Ga₂AlInSe₂S₂ (space group P3m1) ((1+1) SL) was studied in HSE06+D3, where its calculated density equals 4.205 g/cc, its average distance from each atom to its closest neighbor equals 2.439 Å, its length of lattice vector a equals 3.745 Å, its lattice constant c equals 16.37 Å, its average distance from Al to its 4 nearest neighbors equals 2.390 Å and its average distance from In to its 4 nearest neighbors equals 2.519 Å. Within DFT (r2SCAN), TiNbCoNiCu₂ (space group P3̄m1) ((2+2) SL) is found to have a calculated density of 8.330 g/cc, an average distance from each atom to its closest neighbor of 2.500 Å, a length of lattice vector a of 4.156 Å, a lattice constant c of 10.28 Å, an average distance from Ni to its 11 nearest neighbors of 2.621 Å and an average distance from Co to its 11 nearest neighbors of 2.654 Å. Within DFT (r2SCAN), Ca₂Rh₂SiGeN₂ (space group P2₁/m) ((2+2) SL) is found to have a calculated density of 5.356 g/cc, an average distance from each atom to its closest neighbor of 2.032 Å, a length of lattice vector a of 7.785 Å, a unit-cell edge length b of 3.894 Å, a lattice constant c of 8.482 Å and an interaxial angle β in the conventional cell of 90.05 degrees. Within DFT (r2SCAN), NbAsP (space group P2/m) ((1+1) SL) is found to have a calculated density of 6.426 g/cc, an average distance from each atom to its closest neighbor of 2.527 Å, a length of lattice vector a of 7.701 Å, a unit-cell edge length b of 3.355 Å, a lattice constant c of 8.583 Å and an interaxial angle β in the conventional cell of 112.1 degrees. Within DFT (r2SCAN), In2SeS (space group P4/nmm) (4 + 4 superlattice) is found to have a calculated density of 5.903 g/cc, an average distance from Se to its 6 nearest neighbors of 2.911 Å and an average distance from S to its 6 nearest neighbors of 2.856 Å. Within hybrid DFT (HSE06), wurtzite MgS is found to have a calculated density of 2.067 g/cc, an average distance from each atom to its closest neighbor of 2.449 Å, a length of lattice vector a of 4.028 Å, a lattice constant c of 6.447 Å and an average distance from S to its 4 nearest neighbors of 2.451 Å. As measured, MgS (Fm-3m) has a density of 2.68 g/cm³ (pycnometry). Within hybrid DFT (HSE06), the silver scandium aluminum oxide Ag₂ScAlO₄ (space group P2/m) ((3+3) SL) is found to have a calculated density of 5.891 g/cc, an average distance from each atom to its closest neighbor of 2.003 Å, a length of lattice vector a of 5.254 Å, a unit-cell edge length b of 9.210 Å, a lattice constant c of 6.388 Å and an interaxial angle β in the conventional cell of 105.9 degrees. Within hybrid DFT (HSE06), MgZn3Hg2TeSSe4 (space group Cm) (2 + 2 superlattice) is found to have a calculated density of 5.838 g/cc, an average distance from each atom to its closest neighbor of 2.501 Å, a length of lattice vector a of 21.75 Å, a unit-cell edge length b of 4.178 Å, a lattice constant c of 13.74 Å and an interaxial angle β in the conventional cell of 90.17 degrees. Within DFT (r2SCAN), the yttrium scandium zinc nitride Y₃Sc₃Zn₂N₂ (space group R3̄m) ((1+1) SL) is found to have a calculated density of 4.843 g/cc, an average distance from each atom to its closest neighbor of 2.464 Å, a length of lattice vector a of 6.478 Å, a lattice constant c of 15.86 Å, an average distance from Sc to its 2 nearest neighbors of 2.203 Å and an average distance from Y to its 2 nearest neighbors of 2.384 Å. Within hybrid DFT (HSE06), the bismuth tantalum vanadium oxide Bi₂TaVO₈ (space group I4̄m2) ((1+1) SL) is found to have a calculated density of 7.165 g/cc, an average distance from each atom to its closest neighbor of 1.878 Å, a length of lattice vector a of 7.386 Å, a lattice constant c of 6.608 Å, an average distance from V to its 4 nearest neighbors of 1.708 Å and an average distance from Ta to its 4 nearest neighbors of 1.844 Å. the Ni-Ga-Sn-Al compound Ni₂GaSnAl (space group P2/c) ((2+2) SL) was studied in DFT (r2SCAN), where its calculated density equals 7.391 g/cc, its average distance from each atom to its closest neighbor equals 2.464 Å, its length of lattice vector a equals 4.999 Å, its unit-cell edge length b equals 8.346 Å, its lattice constant c equals 7.168 Å and its interaxial angle β in the conventional cell equals 90.60 degrees. Hg₂SnGeAs₂P₂ (space group P4̄) ((2+2) SL) was studied in DFT (r2SCAN), where its calculated density equals 6.570 g/cc, its average distance from each atom to its closest neighbor equals 2.464 Å, its length of lattice vector a equals 5.941 Å, its lattice constant c equals 11.52 Å, its average distance from P to its 4 nearest neighbors equals 2.511 Å and its average distance from As to its 4 nearest neighbors equals 2.591 Å. AgCu2InBi2 (space group P-4m2) was studied in DFT (r2SCAN), where its calculated density equals 9.551 g/cc, its average distance from each atom to its closest neighbor equals 2.785 Å, its length of lattice vector a equals 4.539 Å, its lattice constant c equals 6.479 Å and its average distance from Cu to its 8 nearest neighbors equals 2.788 Å. the Ta-Ti-W-Ru compound Ta₂Ti₂WRu₃ (space group P4/mmm) ((4+4) SL) was studied in DFT (r2SCAN), where its calculated density equals 12.70 g/cc, its average distance from each atom to its closest neighbor equals 2.694 Å, its length of lattice vector a equals 3.135 Å, its lattice constant c equals 25.13 Å, its average distance from Ti to its 8 nearest neighbors equals 2.702 Å and its average distance from Ta to its 8 nearest neighbors equals 2.733 Å. Within DFT (r2SCAN), the zirconium hafnium chromium selenide ZrHfCrSe (space group Pmma) ((2+2) SL) is found to have a calculated density of 8.747 g/cc, an average distance from each atom to its closest neighbor of 2.710 Å, a length of lattice vector a of 8.646 Å, a unit-cell edge length b of 3.511 Å, a lattice constant c of 10.02 Å and an average distance from Hf to its 10 nearest neighbors of 2.979 Å. Within DFT (PBEsol), AlGaN2 (space group P-4m2) (3 + 3 superlattice) is found to have a calculated density of 4.742 g/cc, an average distance from each atom to its closest neighbor of 1.916 Å, a length of lattice vector a of 3.141 Å, a lattice constant c of 13.28 Å, an average distance from Ga to its 4 nearest neighbors of 1.942 Å and an average distance from Al to its 4 nearest neighbors of 1.901 Å. Within DFT (PBEsol), the Mn-Co-Ni compound Mn₆CoNi (space group P6̄m2) ((1+1) SL) is found to have a calculated density of 9.077 g/cc, an average distance from each atom to its closest neighbor of 2.403 Å, a length of lattice vector a of 2.446 Å, a lattice constant c of 15.79 Å, an average distance from Co to its 12 nearest neighbors of 2.423 Å and an average distance from Ni to its 12 nearest neighbors of 2.455 Å. U₂SbAsSe₂ (space group P2₁/m) ((2+2) SL) was studied in DFT (PBEsol), where its calculated density equals 10.36 g/cc, its average distance from each atom to its closest neighbor equals 2.846 Å, its length of lattice vector a equals 8.020 Å, its unit-cell edge length b equals 3.992 Å, its lattice constant c equals 8.320 Å and its interaxial angle β in the conventional cell equals 90.43 degrees. hexagonal NbB₂ was studied in DFT (r2SCAN), where its calculated density equals 6.871 g/cc, its average distance from each atom to its closest neighbor equals 2.008 Å, its length of lattice vector a equals 3.101 Å, its lattice constant c equals 3.323 Å and its average distance from Nb to its 12 nearest neighbors equals 2.443 Å. In experiments on NbB2 (P6/mmm), the density is 6.98 g/cm³ (hexagonal) and a = 3.111 Å (hexagonal). Within DFT (r2SCAN), hcp Nb (space group P63/mmc) is found to have a calculated density of 8.337 g/cc, an average distance from each atom to its closest neighbor of 2.859 Å, a length of lattice vector a of 2.859 Å, a lattice constant c of 5.228 Å and an average distance from Nb to its 12 nearest neighbors of 2.975 Å. Experiment gives Nb (bcc, Im-3m) a density of 8.58 g/cm³ (293 K, X-ray diffraction). Within DFT (r2SCAN), LaCuAuGaGe (space group Imm2) ((1+1) SL) is found to have a calculated density of 9.186 g/cc, an average distance from each atom to its closest neighbor of 2.681 Å, a length of lattice vector a of 4.339 Å, a unit-cell edge length b of 4.341 Å, a lattice constant c of 10.40 Å and an average distance from Ge to its 5 nearest neighbors of 2.553 Å. the iridium platinum silicide IrPtSi₂ (space group P2₁/c) ((2+2) SL) was studied in DFT (r2SCAN), where its calculated density equals 12.58 g/cc, its average distance from each atom to its closest neighbor equals 2.390 Å, its length of lattice vector a equals 7.072 Å, its unit-cell edge length b equals 6.057 Å, its lattice constant c equals 5.466 Å and its interaxial angle β in the conventional cell equals 90.15 degrees. the Pu-Ga-Sn compound PuGaSn (space group P6/mmm) ((1+1) SL) was studied in DFT (PBEsol), where its calculated density equals 10.84 g/cc, its average distance from each atom to its closest neighbor equals 2.901 Å, its length of lattice vector a equals 4.878 Å, its lattice constant c equals 6.430 Å, its average distance from Ga to its 3 nearest neighbors equals 2.816 Å and its average distance from Sn to its 3 nearest neighbors equals 2.816 Å. the Co-Rh compound Co₄Rh (space group I4/m) was studied in DFT (r2SCAN), where its calculated density equals 9.649 g/cc, its average distance from each atom to its closest neighbor equals 2.506 Å, its length of lattice vector a equals 5.709 Å, its lattice constant c equals 3.577 Å and its average distance from Co to its 12 nearest neighbors equals 2.543 Å. the Mo-Ni-Pt compound Mo₂Ni₃Pt₃ (space group R3̄m) ((2+2) SL) was studied in DFT (PBEsol), where its calculated density equals 14.74 g/cc, its average distance from each atom to its closest neighbor equals 2.526 Å, its length of lattice vector a equals 5.424 Å, its lattice constant c equals 25.29 Å, its average distance from Pt to its 12 nearest neighbors equals 2.724 Å and its average distance from Ni to its 12 nearest neighbors equals 2.619 Å. Ti₂Pd₂SiGe (space group Pmc2₁) ((4+4) SL) was studied in DFT (r2SCAN), where its calculated density equals 7.510 g/cc, its average distance from each atom to its closest neighbor equals 2.497 Å, its length of lattice vector a equals 3.802 Å, its unit-cell edge length b equals 14.95 Å, its lattice constant c equals 6.368 Å and its average distance from Si to its 9 nearest neighbors equals 2.581 Å. Within DFT (r2SCAN), Mo4Co2CuNi (space group Pmm2) (2 + 2 superlattice) is found to have a calculated density of 10.04 g/cc, an average distance from each atom to its closest neighbor of 2.584 Å, a length of lattice vector a of 2.621 Å, a unit-cell edge length b of 4.253 Å, a lattice constant c of 18.52 Å and an average distance from Ni to its 12 nearest neighbors of 2.616 Å. the Ta-Au-Zn compound TaAu₃Zn₂ (space group P4/mmm) was studied in DFT (r2SCAN), where its calculated density equals 15.38 g/cc, its average distance from each atom to its closest neighbor equals 2.771 Å, its length of lattice vector a equals 2.977 Å, its lattice constant c equals 11.00 Å and its average distance from Ta to its 12 nearest neighbors equals 2.907 Å. Within DFT (r2SCAN), Sc4As2BiSb (space group R-3m) (1 + 1 superlattice) is found to have a calculated density of 5.882 g/cc, an average distance from each atom to its closest neighbor of 2.810 Å, a length of lattice vector a of 4.009 Å, a lattice constant c of 40.19 Å, an average distance from Sb to its 6 nearest neighbors of 2.921 Å and an average distance from Bi to its 6 nearest neighbors of 2.989 Å. Within DFT (r2SCAN), the Sr-Mg-Bi compound SrMgBi (space group I4/mmm) is found to have a calculated density of 5.674 g/cc, an average distance from each atom to its closest neighbor of 3.256 Å, a length of lattice vector a of 4.690 Å, a lattice constant c of 17.07 Å and an average distance from Bi to its 9 nearest neighbors of 3.315 Å. the Rh-Co-Ni compound Rh₆CoNi (space group P4/mmm) ((1+1) SL) was studied in DFT (PBEsol), where its calculated density equals 11.85 g/cc, its average distance from each atom to its closest neighbor equals 2.628 Å, its length of lattice vector a equals 5.265 Å, its lattice constant c equals 3.717 Å, its average distance from Co to its 12 nearest neighbors equals 2.629 Å and its average distance from Ni to its 12 nearest neighbors equals 2.633 Å. the Sc-Ag-Sn compound ScAg₄Sn (space group F4̄3m) was studied in DFT (r2SCAN), where its calculated density equals 8.402 g/cc, its average distance from each atom to its closest neighbor equals 2.901 Å, its length of lattice vector a equals 7.778 Å and its average distance from Ag to its 6 nearest neighbors equals 2.750 Å.